We ran CHGNet 0.3.0+D3(BJ) (machine-learned potential) on a (112̄0)-oriented surface of layered LiCoO₂ (5.7 Å slab) and found that its surface energy per unit area is 1.3 J m⁻².